Simulation summary

[transition-state theory on r²SCAN+rVV10 (no better than guessing on published processes)] bare Mo(110) versus amorphous Si3N4 with 4.3 NH2 and 4.3 NH per nm², initial uptake of bis(cyclopentadienyl)dihydridomolybdenum after the inhibitor aniline (100 Pa; a layer with a one-molecule gap in each cell wherever it stays), partial pressure of the precursor: 10 Pa (remark: this method missed its lab check on sticking probabilities; first steps on ideal surfaces, not a film's selectivity; one patch of a glass that a learned potential made; the slab has a lower form; this approach missed its lab check on selectivity; uptake on Mo(110) may be too high): log10(R_Mo(110)/R_Si3N4) for uptake at 150 °C = 21.8, log10(R_Mo(110)/R_Si3N4) for uptake at 250 °C = 18.7, log10(R_Mo(110)/R_Si3N4) for uptake at 350 °C = 16.6